Computed values

1. restructured a-InGaZnO4 with OH groups after adsorption of 5.2 HF molecules per nm², surface area of 1.16 nm² per cell: r2SCAN+rVV10 (remark: a rebuilt layer, which a real surface needn't reach; from a provisional projection; one patch of a glass that a learned potential made) average In-O back-bond ICOHP before surface modification (bonds that stay intact, surface In that receives 1 added F) -3.54 eV, avg. ICOHP (In–O back bonds, intact), after modification, surface In bound to 1 added F -3.62 eV